First-principles data

When a Zn atom occupying a Hg lattice site in tetragonal Ag2HgI4 (silver tetraiodomercurate) (I-42m) (substituted fraction x = 1/8) is calculated with SevenNet-0 (machine-learned potential), the substitutional energy is -0.91 eV.
When a neutral C interstitial in ZrNb4CrC6 (P2/m) (24-atom cell) is calculated with r2SCAN+rVV10 (remark: not the ground state), the mean density of states in a window of roughly ±0.4 eV centred on EF is 0.352 states/eV per atom, the spin polarization near EF is 8.91 %, the net spin magnetisation per cell is 3.821 Bohr magnetons and the maximum spin magnetic moment on a single atom is 1.835 Bohr magnetons.
When tetragonal RbReO4 (rubidium perrhenate) (I4_1/a) is calculated with DFT (r2SCAN), the calculated largest energy gap near the Fermi level is 4.737 eV and the calculated E_LUMO − E_HOMO is 4.737 eV.
When orthorhombic NiCu3 (Pmmn) is calculated with DFT (r2SCAN), the formation energy from the elements is 0.04 eV atom⁻¹.
We ran DFT-PBEsol on a P atom occupying a Te lattice site (site 3 of 6) in rhombohedral Cd4Zn3SeTe6 (R3m) (substituted fraction x = 1/18) and found that its substitutional energy is 1.10 eV.
When a C atom occupying a B lattice site in trigonal SrPt2B (P3_212) (substituted fraction x = 1/9) is calculated with DFT (r2SCAN), the unit cell dimension a is 5.634 Å, the lattice constant c is 7.573 Å, the doped-site bond distance d_avg, averaged over the 4 nearest neighbours is 2.086 Å and the change in cell volume per atom is -0.354 %.
We ran DFT (r2SCAN) on the (110) surface of tetragonal Ti5NbCo4 (P4/mmm) (4.2 Å slab) (remark: doubtful) and found that its net spin moment is 0.09 μB/atom.
We ran vdW-DF-cx on the (110) surface of B2 PtAl (8.6 Å slab) (remark: doubtful: it includes the strain energy of another functional's geometry) and found that its surface energy per unit area is 1.33 J m-2.
When tetragonal Y3Ni2Zn (P4/mmm) is calculated with PET-OMat-S (machine-learned potential), the minimum optical phonon frequency ω_min at the Γ point (imaginary modes negative) is 55.40 1/cm.
We ran DFT (LDA) on orthorhombic FeNiGa6 (Pmn2_1) and found that its mean density of states in a window of roughly ±0.4 eV centred on EF is 0.347 states/eV per atom.
We ran PET-OMat-S (machine-learned potential) on monoclinic Ag4Cd2Ge2SeSTe6 (Pm) and found that its aggregate shear-wave velocity VS is 1.531 km s⁻¹ and its θD^el is 162.8 K.
We ran DFT (LDA) on a 2D sheet of monoclinic V2O5 (vanadium pentoxide) (P2_1/c) (2 monolayers) and found that its ionization potential is 9.01 eV.
We ran revPBE0 on a neutral vanadium interstitial in triclinic MgMnVP2O8F2 (P-1) (30-atom supercell) (remark: doubtful) and found that its calculated largest energy gap near the Fermi level is 2.454 eV.
We ran PBEsol+DMFT on the (110) surface of tetragonal Y4NbN5 (I4) (5.3 Å slab) and found that its largest persistent d-electron local moment in the paramagnet is 0.155 Bohr magnetons, its instantaneous d-shell moment (maximum over sites) is 1.553 Bohr magnetons and its mass enhancement m*/m is 1.047.
We ran hybrid DFT (HSE06) on the (110) surface of tetragonal RhCu4Al5 (P4/m) (13.9 Å slab) and found that its calculated bandgap energy is 0.00 eV.
When a neutral C-on-Ge antisite (site 1 of 2) in SnSi4C3Ge2 (P3m1) (30-atom cell) is calculated with SCAN, the mean density of states in a window of roughly ±0.4 eV centred on EF is 0.103 states/eV per atom.
We ran MACE-MPA-0+D3(BJ) (machine-learned potential) on P substituting for Se (site 4 of 5) in Hf2Zr2S3Se5 (P1) (1 in 10) and found that its substitutional energy is 1.77 eV.
When a 2D sheet of monoclinic TaPdTe2 (P2_1/c) (number of layers: 1) is calculated with DFT (LDA) (remark: doubtful: it includes the strain energy of another functional's geometry), the formation energy from the elements is -0.23 eV atom⁻¹.
We ran DFT (r2SCAN) on the (110) surface of tetragonal TaNb2W3 (P4/mmm) (9.1 Å slab) and found that its work function φ is 4.72 eV.
We ran DFT (LDA) on the (11-20) surface of trigonal Li2SrSe2 (P-3m1) (10.7 Å slab) and found that its electron affinity χ is 2.51 eV.
When trigonal MoW5S3Te9 (P3) (closely spaced impurity pair) is calculated with B3LYP (remark: doubtful: it includes the strain energy of another functional's geometry), the E_int of the pair (< 0 for attraction) is 0.009 eV.
We ran BEEF-vdW on neutral Cu in an interstitial position in rhombohedral Hf2TiTe6 (R-3) (36-atom supercell) and found that its mean density of states in a window of roughly ±0.4 eV centred on EF is 0.457 states/eV per atom.
When the (001) surface of tetragonal Zr8Bi (I4/mmm) (6.3 Å slab) is calculated with DFT (r2SCAN), the mean density of states in a window of roughly ±0.2 eV centred on EF is 1.193 states/eV per atom.
We ran DFT-PBEsol on tetragonal Pt8Pd (I4/mmm) and found that its bulk elastic modulus is 280 GPa.
When a neutral S vacancy defect in monoclinic Cd2Zn3STe4 (Cm) (40-atom supercell) is calculated with GW (G₀W₀@r2SCAN), the calculated largest energy gap near the Fermi level is 1.809 eV and the calculated E_LUMO − E_HOMO is 1.809 eV.
We ran BEEF-vdW on a (100) film of Ag8Cu (about 9 Å thick ({731} on the underlying cubic axes), with Pd for the outermost Ag) and found that its mean density of states in a window of roughly ±0.2 eV centred on EF is 0.319 states/eV per atom.
We ran DFT (r2SCAN) on the (100) surface of Mg7Sn (I4/mmm) (11.2 Å film) (remark: doubtful) and found that its mean density of states in a window of roughly ±0.2 eV centred on EF is 0.445 states/eV per atom.
We ran HISS on monoclinic Zn3S2Se (Pm) and found that its calculated largest energy gap near the Fermi level is 3.348 eV and its calculated E_LUMO − E_HOMO is 3.348 eV.
When Ba2Ag3Sn5 (C222) is calculated with DFT (r2SCAN), the unit cell dimension a is 7.155 Å, the b-axis lattice constant is 7.345 Å and the lattice constant c is 10.98 Å.
We ran PBEsol+SOC on TaTi3Pt2Al6 (P3m1) and found that its calculated bandgap energy is 0.00 eV.
When Na2HOBr (P21/m) is calculated with r2SCAN+D4, the volume per atom is 16.4 A^3/atom.
We ran PET-OMAD-S (machine-learned potential) on orthorhombic CuPtSb (Cmce) and found that its volume per atom is 17.3 A^3/atom.